Simulation summary

crystal  symmetry  case  method  formation energy [eV/atom]
C20Sb3O2F5  P-1, triclinic  -  r2SCAN+rVV10  -0.70
RbScS2O8  P-3c1, trigonal  -  r2SCAN meta-GGA  -2.22
Cs3SbS4  Cmc21  -  r2SCAN meta-GGA  -1.09
CuKBr2  Pa-3, cubic  spin-unpolarized  r2SCAN meta-GGA  -1.13
HfAuRbTe3  P-1, triclinic  -  r2SCAN+rVV10  -0.88
Fe3CoO6  R-3, rhombohedral  -  r2SCAN meta-GGA  -1.57
CaZrB2O6  R-3, rhombohedral  -  r2SCAN meta-GGA  -3.17
ThOs2B2  Fddd  -  r2SCAN meta-GGA  -0.57
TaRb2CsS4  P213, cubic  -  HSE06 hybrid DFT  -1.40
Be2Ir  P-62m, hexagonal  -  DFT (PBE)  -0.29
Pa2Co2O7  Fd-3m, cubic  -  r2SCAN+U  -2.82
Cu4Co5O9  P1  -  r2SCAN+U  -1.00
AlCoGd  R-3m, rhombohedral  -  r2SCAN meta-GGA  -0.30
MnMo7C4  P1, triclinic  -  r2SCAN meta-GGA  -0.11
Li4BaSr  F-43m  -  r2SCAN meta-GGA  0.01
VO2F  Pm, monoclinic  -  r2SCAN+U+rVV10  -2.42
PbBrF  P4/nmm, tetragonal  -  optB86b-vdW  -1.74
Bi2TlBr7  P-1, triclinic  -  HSEsol  -0.80
VLiO3  C2/c, monoclinic  -  DFT (PBE)  -2.36
TiNbSi  P-62m  -  r2SCAN meta-GGA  -0.72
CaCoSi2O6  C2/c  -  r2SCAN+U+rVV10  -2.88
AlCsI4  I-42m, tetragonal  -  r2SCAN+rVV10  -1.15
ordered HgBr0.5Cl0.5  I4mm, tetragonal  -  r2SCAN+rVV10  -0.61
In3AuPt2Sc3  P-62m, hexagonal  -  r2SCAN meta-GGA  -0.94